Calculated properties

With r²SCAN, we obtain for rhombohedral CuLaS$_{2}$ (R-3m) a calculated lowest direct bandgap of 2.684 eV.
Calculations on cubic SnCuScMg (F-43m) with HISS yield a cell volume per atom of 19 Å³ per atom.
Calculations on rhombohedral BiLu$_{2}$Te (R-3m) with rVV10+U yield a cell volume per atom of 30 Å³ per atom.
With WC, we obtain for tetragonal ZnAg$_{2}$Au (I-4m2) a cell volume per atom of 16 Å³ per atom.